Calculated properties

At the PBEsol at r2SCAN's lattice level, Se on Si's site next to interstitial O in diamond cubic Si (space group Fd-3m) (charge +1, Cs symmetry, local vibrational mode: the 2nd highest of 2, mostly of atoms other than the defect's O) shows a harmonic wavenumber for a supercell of 64 lattice sites with single-k-point sampling of 624 cm-1. According to r2SCAN+rVV10, a gain peak (mostly the bend of OH bonded to Hf and Si) in the infrared difference spectrum (after less before, reacting groups only, field normal to the surface, 20 cm-1 line width) of the step O-HfCl3* + H2S → O-HfCl2(SH)* + HCl (earlier: HfCl4 binds at O-H and loses Cl as HCl) on α-cristobalite SiO2(101) slab bearing 4.9 single silanols (≡Si-OH) per square nanometer of surface (1.6 nm² cell) (remark: such values missed their lab check in r2SCAN+rVV10; the product may have lower forms) has a harmonic wavenumber of 1101 cm-1.